First-principles data

| crystal | functional | remark | result |
|---|---|---|---|
| the Σ13 (510)[001] symmetric tilt grain boundary in fcc Al | RPBE | the same calculation in r2SCAN missed its lab check | GB energy 0.501 J/m2 |
| Σ19 (331)[1-10] symmetric tilt grain boundary in fcc Cu | r2SCAN | this method missed its lab check | GB energy 0.893 J/m2; excess volume per unit interface area 0.22 angstrom |
| the asymmetric 56.4° tilt grain boundary about [111], (-5 9 -4)/(-18 7 11) in fcc Rh | PBEsol | not checked against measurements; may depend on the cell's size | GB energy 1.43 J/m2 |
| the asymmetric 43.2° grain boundary (5 -8 4)/(-10 -2 1) (Σ35) in CsCl-type NiAl | r2SCAN | not checked against measurements; may depend on the cell's size | GB energy 1.22 J/m2 |
| asymmetric 26.5° grain boundary (7 -12 4)/(-13 -6 2) (Σ19) in CsCl-type RuAl | PBEsol | not checked against measurements | GB energy 1.3 J/m2 |
| asymmetric 41.0° grain boundary (1 -11 7)/(3 -3 1) (Σ57) in fcc Ir | PBEsol | not checked against measurements | GB energy 1.96 J/m2 |
| Σ41 (443)[1-10] symmetric tilt grain boundary in CsCl-type IrAl | RPBE | not checked against measurements; may depend on the cell's size | GB energy 1.242 J/m2 |
| Σ67 (776)[1-10] symmetric tilt grain boundary in bcc Ta | RPBE | the same calculation in r2SCAN missed its lab check; may depend on the cell's size | GB energy 1.337 J/m2 |
| the Σ85 (13 1 0)[001] symmetric tilt grain boundary in bcc W | r2SCAN | this method missed its lab check | GB energy 1.666 J/m2; excess volume per unit interface area 0.15 angstrom |
| (42-61) twin in WC-type MoP | RPBE | not checked against measurements | GB energy 1.629 J/m2 |